Computed values

MgAg7 intermetallic (Fm-3m, no. 225) was studied in r2SCAN, where its wavelength (dip in reflectance) equals 390 nm and its reflectance (dip in reflectance) equals 33 %. the lanthanum copper aluminum silicide LaCuAl2Si (I4mm, no. 107) was studied in r2SCAN, where its wavelength (dip in reflectance) equals 610 nm and its reflectance (dip in reflectance) equals 52 %. Within r²SCAN+rVV10, the rubidium platinum iodide Rb2PtI5 (Cmmm, no. 65) is found to have a wavelength (dip in reflectance) of 430 nm and a reflectance (dip in reflectance) of 9 %. LaPdPtAl intermetallic (P-6m2, no. 187) was studied in r2SCAN, where its wavelength (dip in reflectance) equals 500 nm and its reflectance (dip in reflectance) equals 35 %. the zirconium iridium arsenide ZrIrAs (Imm2, no. 44) was studied in r2SCAN, where its wavelength (dip in reflectance) equals 530 nm and its reflectance (dip in reflectance) equals 45 %. Within r2SCAN, ScRuGa intermetallic (P-62m, no. 189) is found to have a wavelength (dip in reflectance) of 500 nm and a reflectance (dip in reflectance) of 47 %. Within r2SCAN, Ag5BrCl5 (C2/m, no. 12) is found to have a wavelength (dip in reflectance) of 670 nm and a reflectance (dip in reflectance) of 4 %. Within r2SCAN, Zr2Pt3 intermetallic (Cmcm, no. 63) is found to have a wavelength (dip in reflectance) of 670 nm and a reflectance (dip in reflectance) of 38 %. Within r2SCAN, the yttrium iridium aluminum germanide Y2IrAl4Ge2 (I4/mmm, no. 139) is found to have a wavelength (dip in reflectance) of 600 nm and a reflectance (dip in reflectance) of 41 %. Within r²SCAN+U, quadruple perovskite Mn4Cu3EuO12 is found to have a wavelength (dip in reflectance) of 600 nm and a reflectance (dip in reflectance) of 23 %. Sc3Rh2PtGa3 (P-62m) was studied in r2SCAN, where its wavelength (dip in reflectance) equals 640 nm and its reflectance (dip in reflectance) equals 44 %. Within r2SCAN, HfPtZn11 (C2/m) is found to have a wavelength (dip in reflectance) of 480 nm and a reflectance (dip in reflectance) of 52 %. Within r2SCAN, Sc5NS4 (I4/m) is found to have a wavelength (dip in reflectance) of 420 nm and a reflectance (dip in reflectance) of 9 %. Within r2SCAN, ScNi4Au intermetallic (F-43m, no. 216) is found to have a wavelength (dip in reflectance) of 410 nm and a reflectance (dip in reflectance) of 42 %. Within r2SCAN, the calcium magnesium germanide CaMgGe2 (Pnma, no. 62) is found to have a wavelength (dip in reflectance) of 670 nm and a reflectance (dip in reflectance) of 40 %. CrCo5Ga4 intermetallic (P4/mmm, no. 123) was studied in r2SCAN, where its wavelength (dip in reflectance) equals 600 nm and its reflectance (dip in reflectance) equals 47 %.